First-principles data

HSE06 on r²SCAN geometries run on reduced-density amorphous InGaZnO4 (ρ = 5.24 g cm⁻³), Ga atom (bonded to 4 O; 2.59 Å from the defect) at an O vacancy (charge +2; the missing O was bonded to 2 Ga and 1 Zn; nearest metals Ga at 2.2 Å, Zn at 2.3 Å, Ga at 2.6 Å, Zn at 3.0 Å and Ga at 3.3 Å) (remark: such values missed their lab check; a learned potential made the glass; the structure isn't a minimum in HSE06; includes a lasting rearrangement of the glass) finished: nuclear quadrupole coupling constant C_Q of ⁷¹Ga = 35.7 MHz